DFT results

[HSE06] Ba2ScO4 (space group I4/mmm): average DOS within approximately ±0.2 eV of the Fermi level = 0.697 states/eV per atom